Compound, Space group, System, Functional, Remark, Result
TiTaNb₂Mo₄, "R3̄m, rhombohedral", -, r²SCAN, -, density 10.09 g/cm³; mean distance to the nearest neighbour 2.754 Å; lattice constant a 4.536 Å; lattice constant c 22.13 Å; mean distance from the Nb site to its 8 nearest neighbours 2.774 Å
β-sodium disulfide, -, "+3% (0001) biaxial strain, out-of-plane dimension fixed", GW (G₀W₀@PBE), -, computed smallest direct gap 3.041 eV
BaPtSn, "P6̄m2, hexagonal", -, GGA-PBEsol, without LO-TO splitting, top optical phonon 171 cm-1
Rh₂PdSb, "I4/mmm, tetragonal", -, r²SCAN, -, density 11.68 g/cm³; mean distance to the nearest neighbour 2.740 Å; lattice constant a 4.162 Å; lattice constant c 7.128 Å; mean distance from the Sb site to its 12 nearest neighbours 2.807 Å
B₃GaN₄, "P3m1, trigonal", -, DFT-LDA, -, energy of formation -1.06 eV/atom
Au₂PtIn, "I4/mmm, tetragonal", -, PET-MAD-S 1.6 (machine-learned potential), -, shear modulus (Hill average) 24.97 GPa; Young's modulus (Hill average) 70.33 GPa; elastic constant C11 158.6 GPa; elastic constant C12 134.1 GPa; elastic constant C13 105.2 GPa; elastic constant C33 151.2 GPa
Li3Ag3Sb2O8, R3, -, MACE-MPA-0 (machine-learned potential), doubtful: the cell and its end members may not have kept one structure, energy of mixing from Ag3SbO4 and Li3SbO4 in the P-43n structure 25.55 meV/atom
Na2InSbI3Br3, P1, -, MS2, doubtful: it includes the strain energy of another functional's geometry, energy of formation -0.95 eV/atom